Compound; Case; Method; Remark; Quadrupole coupling C_Q of ²H [MHz]; Field-gradient asymmetry η
amorphous InGaZnO4; "H atom (of a hydroxyl; nearest O at 0.985 and 1.75 Å; its O has In at 2.13 Å (which has 5 O), In at 2.17 Å (6 O)) at an O vacancy holding two H (charge 0; as one H on metal and a hydroxyl; the missing O was bonded to 3 In; nearest metals In at 2.0 Å, In at 2.1 Å, In at 2.3 Å, Zn at 3.0 Å and Zn at 3.2 Å)"; LAK on r²SCAN geometries; "such values missed their lab check, which had only other elements; a learned potential made the glass; it may ionize in a larger cell; includes a lasting rearrangement of the glass"; 0.227; 0.03